Within r2SCAN meta-GGA, a neutral In-site vacancy (V_In) in LiIn (Pm-3m) (supercell size: 32 atoms) is found to have an electronic DOS in a window of about ±0.4 eV centered on the Fermi energy of 0.300 states/eV per atom.
The neutral C interstitial (C_i) in YPtCd (I4mm) (supercell size: 27 atoms) was studied in DFT (PBEsol), where its electronic DOS in a window of about ±0.4 eV centered on the Fermi energy equals 0.343 states/eV per atom.
CoCuAl2 (Cmmm) was studied in AM05 (remark: doubtful), where its electronic DOS in a window of about ±0.4 eV centered on the Fermi energy equals 0.614 states/eV per atom.
N incorporated on the O sublattice (N_O) (next to 1 Nb and 1 V) in VNbO4 (Imm2) (doped with 25% nitrogen) was studied in DFT (PBEsol), where its electronic DOS in a window of about ±0.4 eV centered on the Fermi energy equals 0.342 states/eV per atom, its spin polarization ratio near the Fermi energy equals 70.91 %, its total magnetization of the cell equals 1 μ_B and its largest local spin magnetic moment μ_spin equals 0.611 μ_B.
Within DFT-LDA, the neutral Cu interstitial (Cu_i) in NbWSe4 (P-6m2) (-2.4% biaxial strain in the (0001) plane, 24-atom supercell) (remark: doubtful) is found to have an electronic DOS in a window of about ±0.4 eV centered on the Fermi energy of 0.324 states/eV per atom.
Te substituting for S (site 2 of 3) in Ti6SeS5 (P-6m2) (20% Te) was studied in DFT (PBEsol) (remark: doubtful: the average over energy may be far from the value at the Fermi level itself, and can even change the other way), where its electronic DOS in a window of about ±0.4 eV centered on the Fermi energy equals 0.628 states/eV per atom.
Within r2SCAN meta-GGA, Sn incorporated on the Zr sublattice (Sn_Zr) (site 1 of 2) in HfZr3Nb2N6 (P-6m2) (doped with 16.7% tin) is found to have an electronic DOS in a window of about ±0.4 eV centered on the Fermi energy of 0.317 states/eV per atom.
Within r2SCAN meta-GGA, As incorporated on the Si sublattice (As_Si) (next to 2 Ni, 3 Si and 4 Ta) in Ta3NiSi4 (Pm) (doped with 12.5% arsenic) is found to have an electronic DOS in a window of about ±0.4 eV centered on the Fermi energy of 0.463 states/eV per atom.
A neutral Nb vacancy in TaNbC (P3m1) (27-atom cell) was studied in DFT (PBE), where its electronic DOS in a window of about ±0.4 eV centered on the Fermi energy equals 0.432 states/eV per atom.
A neutral Ge-site vacancy (V_Ge) (site 1 of 2) in GeSi2C2Sn (P3m1) (supercell size: 48 atoms) was studied in DFT (PBE), where its electronic DOS in a window of about ±0.4 eV centered on the Fermi energy equals 0.108 states/eV per atom.
A neutral H interstitial in rock-salt YSe (Fm-3m) (32-atom cell) was studied in DFT-LDA, where its electronic DOS in a window of about ±0.4 eV centered on the Fermi energy equals 0.504 states/eV per atom.
TaSi3C4 (P3m1) was studied in r2SCAN+rVV10, where its electronic DOS in a window of about ±0.4 eV centered on the Fermi energy equals 0.241 states/eV per atom.
Within r2SCAN meta-GGA, Pb incorporated on the Ga sublattice (Pb_Ga) (site 1 of 2) in GeGa2Sb2Te7 (P3m1) (1-in-8 replacement) is found to have an electronic DOS in a window of about ±0.4 eV centered on the Fermi energy of 0.365 states/eV per atom.
Within rev-vdW-DF2, YCo2Ge2 (I4/mmm) is found to have an electronic DOS in a window of about ±0.4 eV centered on the Fermi energy of 0.646 states/eV per atom.
The neutral B interstitial (B_i) in TaN (P-6m2) (-2.4% biaxial strain in the (0001) plane, 36-atom supercell) was studied in DFT (PBEsol), where its electronic DOS in a window of about ±0.4 eV centered on the Fermi energy equals 0.202 states/eV per atom.
A neutral Ti vacancy (site 2 of 2) in HfTi3Si8 (C222) (36-atom cell) was studied in r2SCAN+SOC, where its electronic DOS in a window of about ±0.4 eV centered on the Fermi energy equals 0.371 states/eV per atom.